[ωB97M-V without VV10//ωB97X-D3(BJ)] gaseous YCp2(SH), name: bis(cyclopentadienyl)(sulfanyl)yttrium: electric dipole moment = 3.44 D
[ωB97X-D3(BJ)] gaseous Ir(OH)4F2: electric dipole moment = 1.26 D
[ωB97X-D3(BJ)] gaseous Ta(NH2NH)(CH3)2Cl2: electric dipole moment = 6.53 D
[ωB97M-V without VV10//ωB97X-D3(BJ)] gaseous BMe2(tBu), name: (tert-butyl)dimethylborane: electric dipole moment = 0.13 D
[ωB97X-D3(BJ)] gaseous PtH(CH2CHCH2)2(GeH3): electric dipole moment = 3.31 D
[ωB97M-V without VV10//ωB97X-D3(BJ)] gaseous SeH(NHtBu), name: (tert-butylamido)hydridoselenium: electric dipole moment = 1.64 D
[ωB97X-D3(BJ)] gaseous W(OH)4Cl: electric dipole moment = 0.44 D
[ωB97X-D3(BJ)] gaseous IrH(MeCp)(SH): electric dipole moment = 4.03 D